[HSE06 hybrid DFT] InCd2AgS4 (I-42m, No. 121), Ti_In, 1 in every 5 substituted: computed HOMO-LUMO gap = 1.294 eV, net spin magnetization integrated over the cell = 1 μ_B, maximum local spin moment = 0.836 μ_B
[DD-RSH-CAM] InCaCl3 (Cmcm, No. 63), Pb_In, 1 in every 6 substituted: computed HOMO-LUMO gap = 2.340 eV, net spin magnetization integrated over the cell = 1 μ_B, maximum local spin moment = 0.291 μ_B
[DD-r²SCANH] alpha-PbO2-type SnO2 (Pbcn), Si substituting for O, 1 in 16: computed HOMO-LUMO gap = 2.137 eV
[DFT-LDA] Cd2SeTe (Cm), neutral Cd interstitial, 32-atom cell: computed HOMO-LUMO gap = 0.000 eV